LAK on r²SCAN geometries run on amorphous In-Ga-Zn oxide (In:Ga:Zn = 10:1:1), O atom (of a hydroxyl; neighbours In at 2.19 Å (which has 6 O), In at 2.20 Å (4 O); H at 0.992 Å; 0.99 Å from the defect) at interstitial H (charge -1; as a hydroxyl; nearest metals In at 2.7 Å, In at 2.8 Å, In at 2.8 Å, In at 3.0 Å and In at 3.0 Å) (remark: such values missed their lab check; a learned potential made the glass; metals trap two of the electrons, and in HSE06 such forms are almost never as stable as charge +1; includes a lasting rearrangement of the glass; the sign means little, as η is near 1) finished: C_Q(¹⁷O) = -5.11 MHz, EFG tensor asymmetry = 0.96
DFT (r2SCAN) run on Ta-for-Si substitution at the (113) twin interface in TiSi2 with the C54 structure, solute coverage of one atom per 0.72 nm², a < b < c setting (remark: not checked against measurements; the fracture surfaces are metastable) finished: Rice-Wang ΔW_sep per solute, no solute migration to a better surface site after cleavage (< 0 embrittling) = 1.00 eV, work of separation with solute minus that without, per area (solute not moved to another surface site after cleavage) = 0.22 J/m², surface segregation energy from a substitutional site in bulk TiSi2, solute left at its as-cleaved site (negative if bound) = -1.02 eV
DD-PBE0 run on N on O's site in amorphous Ga-Zn oxide (Ga:Zn = 1:2) (remark: a learned potential made the glass; not checked against measurements, and a related check on crystals missed) finished: σ[ε(+1/-1)], site-to-site = 0.27 eV, standard deviation of ε(+1/-1) − E_VBM across sites = 0.29 eV
r²SCAN ΔSCF run on amorphous In-Ga-Zn oxide (In:Ga:Zn = 3:1:2), Ga atom (with a share of the trapped electrons; neighbours O at 1.88, 1.90 and 1.93 Å; nearest metal Zn at 2.41 Å; 2.97 Å from the defect) at interstitial H (charge -1; as a hydroxyl; nearest metals Ga at 2.3 Å, In at 2.6 Å, In at 2.8 Å, In at 2.8 Å and Ga at 3.0 Å) (remark: not checked against measurements; a learned potential made the glass; it may ionize in a larger cell; metals trap two of the electrons, and in HSE06 such forms are almost never as stable as charge +1; without the cell's charged background, about 0.2 eV higher per unit of positive charge) finished: Ga 2p core-level binding energy shift relative to the Ga average in the defect-free film = -0.76 eV
HSE06 on r²SCAN geometries run on amorphous In-Ga-Zn oxide (In:Ga:Zn = 3:1:1), O atom (bonded to 3 In; 2.52 Å from the defect) at an O vacancy with one H 2.8 Å away (charge -1; as H on metal; the missing O was bonded to 3 In and 1 Ga; the metals nearest to the vacant site are Ga at 1.4 Å, In at 2.0 Å, In at 2.5 Å, In at 3.6 Å and Ga at 3.9 Å) (remark: such values missed their lab check; a learned potential made the glass; metals trap two of the electrons, and in HSE06 such forms are almost never as stable as charge +1) finished: C_Q(¹⁷O) = 4.94 MHz
rev-vdW-DF2//r²SCAN+rVV10 run on α-cristobalite SiO2(101) with 4.9 Si-H per nm², etch step (*O)3SiH + H2O(g) → (*O)2SiH(OH) + *OH (H2O breaking the Si-O back bond), 1.63 nm² cell (remark: r2SCAN+rVV10 missed its lab check on barriers) finished: energy barrier from the adsorbed reactants to the transition state = 1.37 eV, transition state energy E_TS referenced to the free reactants = 1.15 eV, E_a (reverse) = 0.60 eV, overall forward barrier (maximum energy rise between any two states in reaction order) = 1.37 eV
hybrid DFT (HSE06) run on α-Al2O3, defect pair of aluminum-site germanium and oxygen-site carbon (Ge_Al–C_O), Q = +1, S = 1, ~C1 (remark: such values missed their lab check; not corrected for spin contamination) finished: D_SS = 21641 MHz, magnitude of the spin-spin contribution to the fine-structure parameter E = 209 MHz
harmonic transition-state theory on r²SCAN+rVV10//rev-vdW-DF2 run on dissociation of adsorbed H2O to adsorbed OH and H on Rh(111) with 1.9 preadsorbed acetylacetonate ligands per nm², 1.57 nm² cell, acac: acetylacetonate (remark: the same calculation in rev-vdW-DF2 missed its lab check on clean surfaces' barriers; any barrier to entering the layer is left out; the slab's lower magnetic state isn't used) finished: log₁₀ of the reaction probability per gas-surface collision at 300 °C, without blocking by the layer = -3.1
ωB97M-V//ωB97X-D3(BJ) run on product complex of the gas-phase abstraction Ru(EtCp)2 + F → Ru(cyclo[C(CHCH3)CHCHCHCH])(EtCp) + HF, spin multiplicity 2 (remark: not checked against measurements) finished: 298 K enthalpy referenced to the isolated reactants = -213.7 kJ/mol
transition-state theory on r²SCAN+rVV10 run on isolated Cu adatom at the A step of stepped Mg(0001) (square microfacet) (remark: this method missed its lab check on barriers; the adatom is metastable, as it's lower once it enters or rearranges the surface) finished: hop frequency per pathway along the bottom of the step at 25 °C = 1200 s⁻¹, hop frequency per pathway along the bottom of the step at 100 °C = 94000 s⁻¹, hop frequency per pathway along the bottom of the step at 250 °C = 1.4e+07 s⁻¹, hop frequency per pathway along the bottom of the step at 400 °C = 2.3e+08 s⁻¹
HSE06 on r²SCAN geometries run on amorphous In-Ga-Zn oxide (In:Ga:Zn = 4:2:3), In atom (bonded to 6 O; 3.96 Å from the defect) at an O vacancy with one H 3.5 Å away (charge -1; as H on metal; the missing O was bonded to 3 In and 1 Zn; the metals nearest to the vacant site are In at 1.9 Å, In at 2.2 Å, In at 2.2 Å, In at 2.4 Å and Zn at 2.9 Å) (remark: such values missed their lab check, which had only other elements; a learned potential made the glass; it may ionize in a larger cell; metals trap two of the electrons, and in HSE06 such forms are almost never as stable as charge +1) finished: ¹¹⁵In NQCC (C_Q) = 232 MHz
rev-vdW-DF2 run on the sublimation Os2(C5Me5)2H4(s) → Os2(C5Me5)2H4(g), molecular crystal, space group P2/c, 2 formula units per primitive cell (remark: this method missed its lab check on differences between like compounds) finished: ΔZPVE (solid → vapor) = 0.8 kJ/mol
HSE06 on r²SCAN+rVV10 geometries run on perovskite BaTiO3 with 2 Na substituting for Ba and 1 O vacancy per 8 formula units, lowest-energy configuration found, zero stress, space group Pm (remark: not checked against measurements) finished: calculated band gap = 3.55 eV
r²SCAN on r²SCAN+rVV10 geometries run on hydroxylated hexagonal La2O3(0001), with 10.0 OH per nm², surface O atom (bonded to 3 La, and to Al of the adsorbate; 0.8 Å below the adsorbate-free surface's top heavy atom) beside the adsorbed product of the step O-AlMe2* + H2O → O-AlMe(OH)* + CH4 (earlier: AlMe3 monomer binds at O-H and loses Me as CH4), coverage 0.83 per nm² (remark: one of several forms of this termination; the surface is metastable, as it has a lower form; the product may have lower forms) finished: Bader effective charge of oxygen in the ground state = -1.52 e
DFT (r2SCAN) run on 4H-SiC in P63mc, Ga on Si's site next to interstitial C, in its lowest form at each charge (remark: not checked against measurements) finished: relaxation volume at charge +1, Fermi level at the top of the valence band = 15.0 Å³, relaxation volume of the defect with charge +1, electron chemical potential at the CBM = 15.4 Å³, change in formation energy per unit tensile biaxial strain in the (001) plane for charge state +1 with the Fermi level at the valence band maximum = -334 meV/%, strain derivative of the defect formation energy for uniaxial stress along [100] (tensile strain positive), charge state +1, E_F at the VBM, minimum over defect orientations = -136 meV/%, max. dE_f/dε over orientations (uniaxial stress ∥ [100], tensile ε > 0, q = +1, E_F = E_VBM) = -133 meV/%
hybrid DFT (HSE06) run on monoclinic HfO2 in P21/c, defect pair of hafnium-site tantalum and hafnium-site scandium (Ta_Hf–Sc_Hf), charge +1, spin 1/2, about C1 symmetry, nucleus: O with 3 Hf at 2.04 to 2.18 Å, 2.72 Å from the atom with the most spin finished: ¹⁷O isotropic hyperfine coupling constant = -10.1 MHz, ¹⁷O dipolar hyperfine coupling T (A∥ = a_iso + 2T) = -9.19 MHz, integrated spin magnetization in the atom's Voronoi volume = 0.052 electrons, s-orbital spin population in the atom's PAW sphere = 0.002 electrons, net p-electron spin within the atom's projector augmented-wave sphere = 0.047 electrons